Simulation summary

Task: estimate the rev-vdW-DF2 result for RhCl adsorbed on the I-precovered (4.9 nm⁻²), Al/Rh-terminated RhAl(110) surface (1.01 nm² of surface per periodic cell).
Answer: nearest surface Al distance from adsorbate Rh 2.35 Å, minimum Rh-Rh bond length between adsorbate and surface 2.75 Å, nearest surface Rh distance from adsorbate Cl 2.48 Å and r(Rh–Cl) within the adsorbate 2.34 Å